{"compound": "(001)-oriented V₂MnK₂O₇ surface", "space_group": "P4̄2₁m", "system": "terminated by 2 K, with 2 O beneath, from the bulk band edges", "method": "r2SCAN+U", "ionization potential [eV]": 3.53}
{"compound": "Bi2Te3-type In₂Te₃", "method": "r2SCAN+rVV10", "formation enthalpy [eV/atom]": -0.37, "experiment": "In2Te3 (F-43m): formation enthalpy -47.4 kcal/mol (298 K, combustion calorimetry)"}
{"compound": "(101̄0)-oriented FeMg₂BaH₈ surface", "space_group": "P3̄m1", "system": "MgH₂-terminated, with 2 H beneath, from the bulk band edges", "method": "r²SCAN", "ionization potential [eV]": 4.16}
{"compound": "monoclinic GaTe", "system": "As-on-Te substitution (AsTe), 4i, frac. coords. 0.34 0 0.32, growth conditions minimizing the defect's E_form", "method": "r2SCAN+rVV10 with HSE06 band edges", "ΔEf(q = 0) with the Fermi energy at the VBM [eV]": 1.08, "ΔEf(q = -1) with the Fermi energy at the VBM [eV]": 1.13}